wurtzite GaN (P63mc), +2.4% uniaxial strain along [1-100]; LAK; calculated band gap 2.56 eV; vs experiment: unstrained GaN (2H, P63mc): band gap = 3.4 eV
W4Si3Ge5 (Imm2, no. 44), at 5 GPa; BEEF-vdW; density of states within about 0.4 eV of the Fermi energy 0.218 states/eV per atom